Computed values

We ran r2SCAN on BaSrZrS4 (space group I4mm) (remark: signs depend on the cell's orientation) and found that its second-harmonic coefficient (d33) is -5.85 pm/V and its second-harmonic coefficient (d31) is 1.22 pm/V.

We ran r2SCAN on MgGaAlTe3Se (space group P1) (remark: signs depend on the cell's orientation) and found that its second-harmonic coefficient (d16) is -5.36 pm/V, its second-harmonic coefficient (d23) is 4.03 pm/V, its second-harmonic coefficient (d12) is 2.37 pm/V and its second-harmonic coefficient (d33) is 0.22 pm/V.

When CaIn2As2O7 (space group R32) is calculated with r2SCAN (remark: signs depend on the cell's orientation), the second-harmonic coefficient (d11) is 2.89 pm/V.

When Li2ZnSiO4 (space group Pmn2_1) is calculated with r2SCAN (remark: signs depend on the cell's orientation), the second-harmonic coefficient (d33) is 0.72 pm/V, the second-harmonic coefficient (d32) is -0.28 pm/V and the second-harmonic coefficient (d31) is -0.02 pm/V.

When Zn3P2S8 (space group P-4n2) is calculated with r2SCAN (remark: signs depend on the cell's orientation), the second-harmonic coefficient (d31) is 16.3 pm/V.

We ran r2SCAN on RhAsS (space group Pca2_1) (remark: signs depend on the cell's orientation) and found that its second-harmonic coefficient (d32) is -13.6 pm/V, its second-harmonic coefficient (d31) is 4.31 pm/V and its second-harmonic coefficient (d33) is -1.54 pm/V.

When ordered BeGeAs1.5P0.5 (space group C2) is calculated with r2SCAN (remark: signs depend on the cell's orientation), the second-harmonic coefficient (d16) is -40.5 pm/V, the second-harmonic coefficient (d14) is 30.5 pm/V, the second-harmonic coefficient (d23) is 28.1 pm/V and the second-harmonic coefficient (d22) is -6.82 pm/V.

We ran r2SCAN on ordered AlAs0.5P0.5 (space group I-42d) (remark: signs depend on the cell's orientation) and found that its second-harmonic coefficient (d14) is -20.2 pm/V.

We ran r2SCAN on Ba4SnTe5 (space group I4) (remark: signs depend on the cell's orientation) and found that its second-harmonic coefficient (d33) is 40.5 pm/V and its second-harmonic coefficient (d31) is 8.94 pm/V.

We ran r2SCAN on SrCaMgP2 (space group Cmc2_1) (remark: signs depend on the cell's orientation) and found that its second-harmonic coefficient (d33) is -11.5 pm/V, its second-harmonic coefficient (d32) is 7.91 pm/V and its second-harmonic coefficient (d31) is -5.39 pm/V.

We ran r2SCAN on AgAlTeSe (space group I2_12_12_1) (remark: signs depend on the cell's orientation) and found that its second-harmonic coefficient (d14) is 21.3 pm/V.

We ran r2SCAN on BaAl2SiS6 (space group P1) (remark: signs depend on the cell's orientation) and found that its second-harmonic coefficient (d11) is 6.81 pm/V, its second-harmonic coefficient (d23) is -5.41 pm/V, its second-harmonic coefficient (d22) is 4.47 pm/V, its second-harmonic coefficient (d12) is -4.19 pm/V, its second-harmonic coefficient (d33) is 4.16 pm/V and its second-harmonic coefficient (d16) is 3.80 pm/V.

We ran r2SCAN on AgHgPS4 (space group Pc) (remark: signs depend on the cell's orientation) and found that its second-harmonic coefficient (d11) is 42.0 pm/V, its second-harmonic coefficient (d32) is 35.3 pm/V, its second-harmonic coefficient (d31) is -28.9 pm/V, its second-harmonic coefficient (d13) is -20.9 pm/V, its second-harmonic coefficient (d12) is -16.5 pm/V and its second-harmonic coefficient (d33) is 3.20 pm/V.

We ran r2SCAN on NbIrSn (space group F-43m) (remark: signs depend on the cell's orientation) and found that its second-harmonic coefficient (d14) is 144 pm/V.

We ran r2SCAN on ordered Mg0.5Hg0.25Zn0.25S (space group I-42m) (remark: signs depend on the cell's orientation) and found that its second-harmonic coefficient (d14) is -10.9 pm/V.

When MgCdS2 (space group P-4m2) is calculated with r2SCAN (remark: signs depend on the cell's orientation), the second-harmonic coefficient (d31) is 7.05 pm/V.

We ran r2SCAN on beta-NaFeO2-type LiInSe2 (remark: signs depend on the cell's orientation) and found that its second-harmonic coefficient (d33) is 21.2 pm/V, its second-harmonic coefficient (d31) is -8.67 pm/V and its second-harmonic coefficient (d32) is -8.34 pm/V.

We ran r2SCAN on C4H5LiO6 (space group P2_1) (remark: signs depend on the cell's orientation) and found that its second-harmonic coefficient (d23) is 0.41 pm/V, its second-harmonic coefficient (d14) is -0.19 pm/V, its second-harmonic coefficient (d22) is 0.11 pm/V and its second-harmonic coefficient (d16) is -0.08 pm/V.

When Bi14O16(SeO4)5 (space group C2) is calculated with r2SCAN (remark: signs depend on the cell's orientation), the second-harmonic coefficient (d23) is -1.03 pm/V, the second-harmonic coefficient (d22) is -0.96 pm/V, the second-harmonic coefficient (d14) is -0.57 pm/V and the second-harmonic coefficient (d16) is -0.05 pm/V.

When wurtzite GaAs (space group P63mc) is calculated with r2SCAN (remark: signs depend on the cell's orientation), the second-harmonic coefficient (d33) is 119 pm/V and the second-harmonic coefficient (d31) is -35.0 pm/V.

We ran r2SCAN on CaCu2SnS4 (space group I-42m) (remark: signs depend on the cell's orientation) and found that its second-harmonic coefficient (d14) is -27.0 pm/V.

We ran r2SCAN on C10H24BrN2NaO5 (space group C2) (remark: signs depend on the cell's orientation) and found that its second-harmonic coefficient (d16) is -0.37 pm/V, its second-harmonic coefficient (d23) is 0.25 pm/V, its second-harmonic coefficient (d22) is 0.10 pm/V and its second-harmonic coefficient (d14) is -0.05 pm/V.

We ran r2SCAN on C4H12BKO12Sr (space group P1) (remark: signs depend on the cell's orientation) and found that its second-harmonic coefficient (d12) is 0.10 pm/V, its second-harmonic coefficient (d33) is 0.07 pm/V, its second-harmonic coefficient (d16) is -0.03 pm/V and its second-harmonic coefficient (d11) is 0.01 pm/V.

When Sr2B5O9(OH)·H2O (space group P1) is calculated with r2SCAN (remark: signs depend on the cell's orientation), the second-harmonic coefficient (d22) is 0.72 pm/V, the second-harmonic coefficient (d13) is -0.69 pm/V, the second-harmonic coefficient (d33) is -0.60 pm/V, the second-harmonic coefficient (d12) is 0.60 pm/V, the second-harmonic coefficient (d16) is -0.58 pm/V and the second-harmonic coefficient (d32) is 0.50 pm/V.

When La3Y13O24 (space group P1) is calculated with r2SCAN (remark: signs depend on the cell's orientation), the second-harmonic coefficient (d13) is -0.05 pm/V, the second-harmonic coefficient (d16) is -0.04 pm/V, the second-harmonic coefficient (d32) is -0.04 pm/V and the second-harmonic coefficient (d31) is 0.02 pm/V.

We ran r2SCAN on Tl4GeS4 (space group Cc) (remark: signs depend on the cell's orientation) and found that its second-harmonic coefficient (d11) is 24.1 pm/V, its second-harmonic coefficient (d33) is -9.57 pm/V, its second-harmonic coefficient (d32) is 6.75 pm/V, its second-harmonic coefficient (d13) is 4.19 pm/V, its second-harmonic coefficient (d31) is -3.16 pm/V and its second-harmonic coefficient (d12) is 1.38 pm/V.

When GaPO2S2 (space group C2) is calculated with r2SCAN (remark: signs depend on the cell's orientation), the second-harmonic coefficient (d23) is -4.47 pm/V, the second-harmonic coefficient (d16) is 3.93 pm/V, the second-harmonic coefficient (d14) is -2.64 pm/V and the second-harmonic coefficient (d22) is 0.88 pm/V.

We ran r2SCAN on MgAl2Te3Se (space group P1) (remark: signs depend on the cell's orientation) and found that its second-harmonic coefficient (d14) is -22.1 pm/V, its second-harmonic coefficient (d32) is -5.80 pm/V, its second-harmonic coefficient (d31) is 5.79 pm/V, its second-harmonic coefficient (d22) is -3.96 pm/V, its second-harmonic coefficient (d23) is -3.78 pm/V and its second-harmonic coefficient (d13) is -2.86 pm/V.

When Ag2Al2Te3Se (space group C2) is calculated with r2SCAN (remark: signs depend on the cell's orientation), the second-harmonic coefficient (d23) is 29.9 pm/V, the second-harmonic coefficient (d14) is 22.6 pm/V, the second-harmonic coefficient (d16) is -21.3 pm/V and the second-harmonic coefficient (d22) is 8.28 pm/V.

When ordered BaW0.5Mo0.5O4 (space group I-4) is calculated with r2SCAN (remark: signs depend on the cell's orientation), the second-harmonic coefficient (d31) is 0.08 pm/V and the second-harmonic coefficient (d14) is 0.01 pm/V.

We ran r2SCAN on ordered Mg0.8Cd0.2Se (space group P3m1) (remark: signs depend on the cell's orientation) and found that its second-harmonic coefficient (d33) is -3.92 pm/V, its second-harmonic coefficient (d22) is -2.75 pm/V and its second-harmonic coefficient (d31) is 2.72 pm/V.

When SrGaAsO (space group P6_3mc) is calculated with r2SCAN (remark: signs depend on the cell's orientation), the second-harmonic coefficient (d33) is -6.57 pm/V and the second-harmonic coefficient (d31) is -3.69 pm/V.